Calculated properties

Crystal, Method, Nearest-neighbour C_ads–Mo_surf distance [Å], Nearest-neighbour N_ads–Mo_surf distance [Å], C-H bond length of the adsorbed species [Å], max. C-C bond length (adsorbate) [Å], C-N bond length of the adsorbed species [Å]
CHC(CH)N adsorbed on the Mo(111) surface, rev-vdW-DF2, 2.24, 2.08, 1.10, 1.46, 1.42